Compound; Case; Functional; Remark; Result
Cl_O in a-InGaZnO4 (cooling rate 270 K/ps); at an O site originally bonded to Ga at 1.83 Å, Zn at 2.02 Å, In at 2.14 Å, In at 2.21 Å, Fermi level at the conduction band minimum, against ½Cl2 and ½O2; DD-PBE0; "a learned potential made the glass; not checked against measurements; one site in one model; includes a lasting rearrangement of the glass"; formation energy in charge state -1 3.37 eV
CH3NCH/Rh(111); -; optB88-vdW//rev-vdW-DF2; the same calculation in rev-vdW-DF2 missed its lab check; formation energy taking CH4(g), NH3(g) and H2(g) as reference states 1.60 eV
nitrogen substituting for oxygen in amorphous indium gallium zinc oxide (In:Ga:Zn = 3:1:1); at an O site originally bonded to Ga at 1.83 Å, In at 2.07 Å, In at 2.20 Å, Fermi level at the conduction band minimum, against ½N2 and ½O2; r2SCAN; "a learned potential made the glass; not checked against measurements, and a related check on crystals missed; a single hole may be bound too weakly; one site in one model"; formation energy in charge state 0 4.48 eV
AlH3Cl adsorbed on Ir(111); -; r2SCAN+rVV10//rev-vdW-DF2; "the same calculation in rev-vdW-DF2 missed its lab check; a bond is so stretched that an adsorbate may be little more than its pieces"; formation energy referenced to solid Al and gas-phase HCl and H2 -5.56 eV
CH2CHCCH2O adsorbed on Ru(10-15); -; optB88-vdW//rev-vdW-DF2; the same calculation in rev-vdW-DF2 missed its lab check; formation energy taking CH4(g), H2O(g) and H2(g) as reference states 2.68 eV
RuF adspecies on the Al termination of RuAl(100); -; optB88-vdW//rev-vdW-DF2; "the same calculation in rev-vdW-DF2 missed its lab check; some starts fell apart, so it may be short-lived"; formation energy referenced to solid Ru and gas-phase HF and H2 0.04 eV
NHN adsorbed on Mo(111); -; optB88-vdW//rev-vdW-DF2; the same calculation in rev-vdW-DF2 missed its lab check; reaction energy of formation from gaseous NH3 and gaseous H2 0.29 eV
SiHOC(CH3)(CHC(CH3)(O)) on Cu(111); -; optB88-vdW//rev-vdW-DF2; the same calculation in rev-vdW-DF2 missed its lab check; formation energy w.r.t. CH4(g) + H2O(g) + SiH4(g) + H2(g) 4.19 eV
F on O's site in amorphous In-Ga-Zn oxide (In:Ga:Zn = 1:1:4); at an O site originally bonded to Ga at 1.82 Å, Zn at 1.90 Å, Zn at 1.94 Å, Fermi level at the conduction band minimum, against ½F2 and ½O2; r2SCAN; "a learned potential made the glass; not checked against measurements; one site in one model"; "formation energy in charge state +1 -0.65 eV; formation energy in charge state -1 0.53 eV"
oxygen vacancy (V_O) in amorphous indium gallium zinc oxide with In:Ga:Zn = 2:1:2; mean over sites, Fermi level at the conduction band minimum, against ½O2; DD-PBE0; "a learned potential made the glass; not checked against measurements"; formation energy in charge state +2 3.59 eV
Br-precovered (8.8 atoms/nm²), Si-terminated C54-TiSi2(111) with adsorbed SiH3SiHSiH3; 1.36 nm² cell; RPBE//rev-vdW-DF2; "the same calculation in rev-vdW-DF2 missed its lab check on clean surfaces; the surface itself rearranges; the layer rearranges into a higher form than its reference, and a lower one may exist; the layer has a lower arrangement that the search missed; the search may have missed a lower arrangement of the layer; may include a further rebuilding of the surface; the layer is metastable"; "reaction energy of formation from gaseous SiH4 and gaseous H2 1.21 eV; adsorption energy relative to that on the clean surface (positive = destabilized) 0.96 eV"
F on O's site in amorphous In-Ga oxide (In:Ga = 2:1); at an O site originally bonded to Ga at 1.87 Å, Ga at 1.89 Å, In at 2.41 Å, In at 2.47 Å, Fermi level at the conduction band minimum, against ½F2 and ½O2; HSE06; "a learned potential made the glass; not checked against measurements; one site in one model"; "formation energy in charge state +1 -0.29 eV; formation energy in charge state -1 0.65 eV"